Calculated properties

r²SCAN gives In5Mg2 in No. 139 a ΔEf of -0.09 eV atom⁻¹.
r²SCAN predicts that SrCuUS4 in P21/m has a ΔEf of -1.56 eV atom⁻¹.